First-principles data

amorphous indium zinc oxide with an atomic In:Zn ratio of 1:1, nearest metal to an H on metal at an O vacancy holding two H (charge 0) by r2SCAN ΔSCF (remark: not checked against measurements; a learned potential made the glass; some sites aren't minima in HSE06; some sites include a lasting rearrangement of the glass) → In 3d BE shift vs. the defect-free film's In mean (average of 8 In sites) -0.01 eV, In 3d BE shift vs. the defect-free film's In mean (lowest of 8 In sites) -0.20 eV, Eb(In 3d, highest of 8 In sites) − Eb(In 3d, defect-free film mean) 0.18 eV, intersite spread in the chemical shift of the In 3d photoelectron binding energy (1σ, restricted to the 8 sites where that atom is In) 0.13 eV, Zn 2p BE shift vs. the defect-free film's Zn mean (average of 5 Zn sites) 0.13 eV, Zn 2p BE shift vs. the defect-free film's Zn mean (lowest of 5 Zn sites) -0.17 eV
amorphous indium gallium zinc oxide with an atomic ratio of In:Ga:Zn = 2:1:3, In atom (neighbours O at 2.08, 2.25, 2.26, 2.27 and 2.29 Å; H at 1.97 Å; nearest metal Zn at 2.91 Å; 1.97 Å from the defect) at an O vacancy holding one H (charge -1; as H on metal; the missing O was bonded to 3 In and 1 Zn; nearest metals In at 2.0 Å, In at 2.1 Å, Zn at 2.4 Å, Zn at 3.2 Å and Zn at 3.2 Å) by HSE06 ΔSCF on r2SCAN geometries (remark: not checked against measurements; a learned potential made the glass; it may ionize in a larger cell; metals trap two of the electrons, and in HSE06 such forms are almost never as stable as charge +1; includes a lasting rearrangement of the glass; without the cell's charged background, about 0.2 eV higher per unit of positive charge) → ΔEB(In 3d) with respect to the pristine-film In average -0.01 eV